Computed values

Compound & Space group & Case & Functional & Result & experiment \\
\hline
rhombohedral Na2TiTeO6 & No. 146 & S_O center (site 2 of 2), 1 in 18 & HSE06 & cell parameter a 5.246 Å; cell parameter along the c axis 16.35 Å; doped-site bond distance d_avg, averaged over the 2 nearest neighbours 2.389 Å; relative variation of the volume per atom 5.532 % & - \\
orthorhombic Zr2CrN3 & No. 71 & - & r2SCAN & cell parameter a 3.148 Å; length of lattice vector b 4.532 Å; cell parameter along the c axis 9.454 Å; volumetric mass density 6.809 g/cm3; mean distance to the closest neighbouring atom 2.181 Å; min. internuclear distance 2.170 Å & - \\
Pt & - & Pb_Pt center, 1 in 27 & r2SCAN & cell parameter a 3.961 Å; doped-site bond distance d_avg, averaged over the 12 nearest neighbours 2.821 Å; relative variation of the volume per atom 1.621 % & - \\
hexagonal Ti3Sn & - & - & r2SCAN & cell parameter a 5.891 Å; cell parameter along the c axis 4.746 Å & a = 5.916, c = 4.764 Å (D0_19, Ni3Sn type) \\
rhombohedral ZnW8N9 & No. 160 & close pair & r2SCAN & cell parameter a 8.581 Å; cell parameter along the c axis 17.19 Å; shortest Zn···Zn pair distance d_min 2.553 Å & - \\
orthorhombic MgZrRh & No. 62 & Cu_Rh center, 1 in 8 & r2SCAN & cell parameter a 5.653 Å; length of lattice vector b 4.718 Å; cell parameter along the c axis 8.187 Å; doped-site bond distance d_avg, averaged over the 8 nearest neighbours 2.826 Å; relative variation of the volume per atom 0.178 % & - \\
SnGeO4 & Cmmm & B substituting for Ge, 1 in 8 & r2SCAN & cell parameter a 6.266 Å; length of lattice vector b 6.511 Å; cell parameter along the c axis 3.105 Å; doped-site bond distance d_avg, averaged over the 6 nearest neighbours 1.933 Å; relative variation of the volume per atom -1.052 % & - \\
HfTiAsP & P-6m2 & - & r2SCAN & cell parameter a 3.639 Å; cell parameter along the c axis 12.19 Å & - \\
trigonal Al6As5Sb & No. 156 & - & r2SCAN & cell parameter a 4.074 Å; cell parameter along the c axis 19.97 Å & - \\
triclinic ordered VPtS1.5Se2.5 & No. 1 & Cr_V center (next to 3 S and 3 Se), 1 in 4 & r²SCAN+rVV10 & cell parameter a 3.545 Å; length of lattice vector b 5.923 Å; cell parameter along the c axis 12.05 Å; doped-site bond distance d_avg, averaged over the 6 nearest neighbours 2.445 Å; relative variation of the volume per atom 0.426 % & - \\
famatinite (Cu3SbS4) & - & Se_Sb center, 1 in 4 & r2SCAN & cell parameter a 5.366 Å; cell parameter along the c axis 10.70 Å; doped-site bond distance d_avg, averaged over the 4 nearest neighbours 2.452 Å; relative variation of the volume per atom -0.578 % & - \\
La6IrTe2 & P31m & P substituting for Te, 1 in 6 & r2SCAN & cell parameter a 8.763 Å; cell parameter along the c axis 4.097 Å; doped-site bond distance d_avg, averaged over the 9 nearest neighbours 3.248 Å; relative variation of the volume per atom -2.011 % & - \\
tetragonal ordered CoGa0.75Al0.25 & No. 123 & - & PBEsol & cell parameter a 2.838 Å; cell parameter along the c axis 11.32 Å & - \\
monoclinic ScIn3S6 & No. 11 & - & PBEsol & cell parameter a 10.57 Å; length of lattice vector b 3.768 Å; cell parameter along the c axis 10.98 Å & - \\
cubic MnRuNiAl & No. 216 & - & r2SCAN & cell parameter a 5.875 Å; volumetric mass density 7.915 g/cm3; mean distance to the closest neighbouring atom 2.544 Å; min. internuclear distance 2.544 Å & - \\
scheelite-type ScVO4 & I41/a & - & HSE06 & cell parameter a 4.837 Å; cell parameter along the c axis 10.64 Å; volumetric mass density 4.264 g/cm3; mean distance to the closest neighbouring atom 1.792 Å; min. internuclear distance 1.713 Å & ScVO4 (I41/amd): density 3600 kg/m³ \\